## Al₂AsIn₃N₂P₂ (Cm)
r2SCAN results
mean nearest-neighbour distance of N: 1.962 Å
mean nearest-neighbour distance of As: 2.441 Å